[r2SCAN with HSE06 band edges] ZnO (10-10)/YPd3 interface (remark: this method failed its lab check): barrier height Φ_Bn = -0.13 eV, barrier height Φ_Bp = 2.63 eV
[r2SCAN+rVV10 with HSE06 band edges] PtSe2 monolayer contacted by Co (10-10) (remark: this method failed a lab check: a barrier's change between two contacts, against spectra): barrier height Φ_Bn = 1.076 eV, barrier height Φ_Bp = 0.665 eV
[r2SCAN with HSE06 band edges] ZrZn2 on AlN(10-10) (remark: this method failed its lab check): barrier height Φ_Bn = 2.89 eV, barrier height Φ_Bp = 2.72 eV
[r2SCAN with HSE06 band edges] 6H-SiC (0001)/LaH2 interface (remark: this method failed its lab check): barrier height Φ_Bn = 0.45 eV, barrier height Φ_Bp = 2.46 eV
[DFT-r2SCAN] phosphorus replacing germanium at the interface between Y3Ge5(0001) and Ge(111), areal density 1.2 × 10¹⁴ cm⁻² (remark: the Fermi level reaches a band edge; an idealized interface; this method failed its lab check): n-type Schottky barrier Φ_Bn = -0.12 eV, Schottky barrier height to p-type material, φ_Bp = 0.48 eV
[r2SCAN+rVV10 with HSE06 band edges] YMg (100)/LaCuO2 (01-12) (remark: this method failed a lab check: a barrier's change between two metals on one substrate): barrier height Φ_Bn = 0.56 eV, barrier height Φ_Bp = 3.25 eV
[r2SCAN with HSE06 band edges] MoSi2 on AlN(0001) (remark: this method failed its lab check): barrier height Φ_Bn = 2.78 eV, barrier height Φ_Bp = 2.83 eV
[r2SCAN+rVV10 with HSE06 band edges] Ni2Si (001)/LaN (100) (remark: this method failed a lab check: a barrier's change between two metals on one substrate): barrier height Φ_Bn = -0.37 eV, barrier height Φ_Bp = 1.01 eV
[r2SCAN with HSE06 band edges] BeAu on Ge(001) (remark: this method failed its lab check): barrier height Φ_Bn = 0.70 eV, barrier height Φ_Bp = -0.05 eV
[r2SCAN+rVV10 with HSE06 band edges] Zn (0001) on top of Na2O (110): barrier height Φ_Bn = 0.52 eV
[r2SCAN with hybrid band edges] amorphous Ho2Si2O7/Si stack (remark: a learned potential made the glass; this method failed its lab check; 4f levels left out): electron injection barrier = 2.072 eV, hole injection barrier = 4.111 eV
[r2SCAN+rVV10 with HSE06 band edges] Co (0001) on top of ZrSiO4 (101): barrier height Φ_Bn = 3.01 eV
[r2SCAN with HSE06 band edges] AlN (10-10)/ReO3 interface (remark: this method failed its lab check): barrier height Φ_Bn = 3.02 eV, barrier height Φ_Bp = 2.59 eV
[r2SCAN with HSE06 band edges] Si (111)/TiSi2 interface, with Al segregation (remark: this method failed its lab check): barrier height Φ_Bn = 0.50 eV, barrier height Φ_Bp = 0.62 eV
[r2SCAN with HSE06 band edges] diamond (001)/Er3Si5 interface (remark: this method failed its lab check; 4f levels left out): barrier height Φ_Bn = 4.31 eV, barrier height Φ_Bp = 0.99 eV
[r2SCAN with HSE06 band edges] GaAs (110)/AuSn interface (remark: this method failed its lab check): barrier height Φ_Bn = 0.73 eV, barrier height Φ_Bp = 0.49 eV